DFT results

orthorhombic Hf1 O8 Ti3 (space group Immm), -0.75% [010] uniaxial strain / GFN1-xTB (tight binding) / hole effective mass mh* harmonically averaged over directions: 0.787 m0 / E_strain: 0.456 meV/atom / uniaxial stress (tension positive): -2.002 GPa
orthorhombic Ge1 Si3 (space group Pmm2), at a pressure of 3 GPa / GGA-PBEsol (remark: doubtful: the gap is so narrow that the bands may be inverted) / hole effective mass mh* harmonically averaged over directions: 0.190 m0
trigonal Cd3 Se4 Zn1 (space group P3m1), +4.5% [11-20] uniaxial strain / GGA-PBEsol / hole effective mass mh* harmonically averaged over directions: 0.167 m0 / E_strain: 7.138 meV/atom / uniaxial stress (tension positive): 1.936 GPa
tetragonal Mg2 Pb3 Se5 (space group I4/mmm), uniaxial strain ∥ [100]: +1.6%, transverse dimensions constant / optB88-vdW / hole effective mass mh* harmonically averaged over directions: 0.227 m0
monoclinic Al1 Ga2 In3 P6 (space group Cm), constrained to the In₃Ga₂AlAs₆ lattice / PBEsol+D3(BJ) (remark: doubtful: the gap is so narrow that the bands may be inverted) / hole effective mass mh* harmonically averaged over directions: 0.074 m0
monoclinic K2 Pb2 Se5 (space group C2/c) / DFT-LDA (remark: doubtful) / hole effective mass mh* harmonically averaged over directions: 0.739 m0
wurtzite cadmium telluride, (0001) biaxial strain, ε = -2% / GGA-PBE / hole effective mass mh* harmonically averaged over directions: 0.165 m0 / E_strain: 6.592 meV/atom / average in-plane stress (σxx + σyy)/2 (tensile > 0): -1.368 GPa; vs lab value: unstrained CdTe (zincblende, F-43m): hole mass 0.66 m_e (77 K)
CuPt-type InGaP₂, ε_biax = +1.5% in the (0001) plane, all other strains zero / GGA-PBE / hole effective mass mh* harmonically averaged over directions: 0.130 m0 / E_strain: 4.889 meV/atom / average in-plane stress (σxx + σyy)/2 (tensile > 0): 2.228 GPa
ZrSnHf2Si2O12 (space group C2), -1% uniaxial strain along [010] / DFT-LDA (remark: doubtful) / hole effective mass mh* harmonically averaged over directions: 3.485 m0
monoclinic Al1 O6 Sc3 (space group Cm), constrained to the Ga₃AlO₆ lattice / GGA-PBE (remark: doubtful) / hole effective mass mh* harmonically averaged over directions: 2.362 m0
RuO4 (space group C2/c) / DFT-LDA (remark: doubtful) / hole effective mass mh* harmonically averaged over directions: 1.811 m0
K2TeBr6 (space group P4/mnc) / r2SCAN meta-GGA (remark: doubtful) / hole effective mass mh* harmonically averaged over directions: 2.453 m0
tetragonal Br3 Cl3 Cs2 Ge2 (space group P-4m2) / PBEsol+D3 / hole effective mass mh* harmonically averaged over directions: 0.040 m0
tetragonal Hf2 O8 Sc1 Ta1 (space group I-4) / GGA-PBE / hole effective mass mh* harmonically averaged over directions: 1.700 m0
rhombohedral Li2 Nb1 O6 Ta1 (space group R3) / r2SCAN meta-GGA / hole effective mass mh* harmonically averaged over directions: 2.086 m0
trigonal Ge1 Si1 (space group P3m1), at a pressure of 1 GPa / GGA-PBE / hole effective mass mh* harmonically averaged over directions: 0.130 m0
rhombohedral Al5 As1 P4 (space group R3m) / GGA-PBE / hole effective mass mh* harmonically averaged over directions: 0.365 m0 / VRH shear modulus G: 45.47 GPa / E_VRH: 114.5 GPa / elastic modulus C11: 148.5 GPa / elastic modulus C12: 49.44 GPa
Na2Be3S4 (space group P-6m2) / GGA-PBEsol (remark: doubtful) / hole effective mass mh* harmonically averaged over directions: 0.717 m0
orthorhombic Ba1 Mg1 O7 S2 (space group Ama2) / r2SCAN meta-GGA (remark: doubtful) / hole effective mass mh* harmonically averaged over directions: 2.525 m0
orthorhombic O16 Si3 Sn9 (space group C222), (001) biaxial strain, ε = +1.5% / r2SCAN meta-GGA (remark: doubtful) / hole effective mass mh* harmonically averaged over directions: 2.049 m0
Ga3PAs2 (space group Cc), +0.75% biaxial strain in the (010) plane / GGA-PBEsol / hole effective mass mh* harmonically averaged over directions: 0.120 m0 / E_strain: 1.090 meV/atom / average in-plane stress (σxx + σyy)/2 (tensile > 0): 1.190 GPa
tetragonal Al1 Ga1 N3 Sc1 (space group I4mm), constrained to the ScInAlN₃ lattice / GGA-PBEsol (remark: doubtful) / hole effective mass mh* harmonically averaged over directions: 0.299 m0
orthorhombic S3 Sb4 Se3 (space group Pmn2₁), (010) biaxial strain, ε = -2.4% / DFT-LDA / hole effective mass mh* harmonically averaged over directions: 0.577 m0 / E_strain: 7.946 meV/atom / average in-plane stress (σxx + σyy)/2 (tensile > 0): -2.142 GPa
monoclinic H2 K1 O3 P1 S1 (space group Cm) / GGA-PBEsol (remark: doubtful) / hole effective mass mh* harmonically averaged over directions: 7.112 m0